Cs6TeSe5 (P31m)
functional: PET-OMat-S+D3(BJ) (machine-learned potential)
ΔHf: -0.96 eV/atom